a free-standing (001) film of 6 cation layers cut from polar orthorhombic (Pca21) Hf0.5Zr0.5O2, polar axis c, Hf and Zr in alternate planes, 1×2 cell, with 2 × (OH⁻ added on the positive face and H⁺ added on the negative face), doped with 1 Sr for Hf and 1 O vacancy per 53 Å² cell, dopants in the outermost cation layer at the polarization's negative face; one-shot HSE06 on r2SCAN+rVV10 orbitals and geometries (remark: not checked against measurements); solution energy relative to rock-salt SrO and monoclinic HfO2: -1.583 eV per Sr